DFT results

| crystal | space group | case | method | remark | result |
|---|---|---|---|---|---|
| Ti₂SrBaO₆ | Imm2, No. 44 | +3.6% (010) biaxial strain, out-of-plane dimension fixed | MACE-MPA-0 (machine-learned potential) | - | strain energy 19.25 meV/atom; ⟨σ_∥⟩ (tension positive) 5.621 GPa |
| Zn₄Cd₂PbSnTe₈ | Pm, No. 6 | biaxially strained by +2.4% in the (010) plane | r2SCAN | - | strain energy 5.780 meV/atom; ⟨σ_∥⟩ (tension positive) 1.230 GPa |
| GeSi₂O₆ | C222, No. 21 | ε_[001] = -1%, uniaxial | PBE | - | strain energy 0.364 meV/atom; axial stress under uniaxial loading (tensile positive) -0.732 GPa |
| Nb₂O₅ | Pmm2, No. 25 | +4.5% (001) biaxial strain, out-of-plane dimension fixed | PET-MAD-S 1.6 (machine-learned potential) | - | strain energy 57.92 meV/atom; ⟨σ_∥⟩ (tension positive) 15.50 GPa |
| rock-salt PbSe | - | biaxially strained by -1% in the (001) plane | PBEsol | - | strain energy 2.674 meV/atom; ⟨σ_∥⟩ (tension positive) -1.553 GPa |
| TaScBa₂O₆ | P4/mmm, No. 123 | ε_[100] = +1.5%, uniaxial | rSCAN | - | strain energy 2.526 meV/atom; axial stress under uniaxial loading (tensile positive) 4.045 GPa |
| Sn₃SrBa₂O₉ | P4/mmm, No. 123 | biaxially strained by -1.5% in the (001) plane | PBEsol | - | strain energy 7.069 meV/atom; ⟨σ_∥⟩ (tension positive) -5.337 GPa |
| Ga₃InSb₄ | P-43m, No. 215 | biaxially strained by -0.75% in the (111) plane | PBE | - | strain energy 1.243 meV/atom; ⟨σ_∥⟩ (tension positive) -0.726 GPa |
| TeSe₂ | P4₃2₁2, No. 96 | biaxially strained by -1% in the (110) plane | PET-OMAD-S (machine-learned potential) | - | strain energy 1.465 meV/atom; ⟨σ_∥⟩ (tension positive) -0.824 GPa |
| wurtzite SiGe | P63mc | -2% uniaxial strain along [1-100] | PW91 | - | strain energy 4.088 meV/atom; axial stress under uniaxial loading (tensile positive) -2.964 GPa |
| CdZn3S3Se | Cm | +1.6% biaxial strain in the (001) plane | PET-MAD-S 1.6 (machine-learned potential) | - | strain energy 3.317 meV/atom; ⟨σ_∥⟩ (tension positive) 1.494 GPa |
| chalcopyrite ZnGeAs2 | I-42d | +1.5% uniaxial strain along [001] | PBE+D3(BJ) | - | strain energy 1.059 meV/atom; axial stress under uniaxial loading (tensile positive) 1.064 GPa |
| RuHfBa₂O₆ | P4/mmm, No. 123 | biaxially strained by -0.8% in the (001) plane | r2SCAN | not the ground state; doubtful | strain energy 1.380 meV/atom |
| SnSi₇Ge₈ | P-4m2, No. 115 | applied [001]–[100] shear of +3% | PET-OMAD-S (machine-learned potential) | - | strain energy 3.030 meV/atom; shearing stress 1.470 GPa |
| Na2O | Fm-3m | +1.5% shear strain between [001] and [110] | MACE-MPA-0 (machine-learned potential) | - | strain energy 0.206 meV/atom; shearing stress 0.303 GPa |
| AgCoO2 | R-3m | +0.75% uniaxial strain along [0001] | CHGNet 0.3.0+D3(BJ) (machine-learned potential) | - | strain energy 0.484 meV/atom; axial stress under uniaxial loading (tensile positive) 1.689 GPa |